Crystal  System  Theory  Remark  Energy ΔE relative to a phase-separated mixture of 0.75 MgO (B1) and 0.25 BeO (B4) [meV per formula unit]
(001) MgO/BeO superlattice in the rock-salt structure  alternating 3 and 1 cation planes, zero stress  HSE06 on r2SCAN+rVV10 geometries  not checked against measurements  295.0